Calculated properties

When Cs2SbF5 (I4mm) is calculated with DFT (r2SCAN), the magnetization M is 0.0 Bohr magnetons per atom.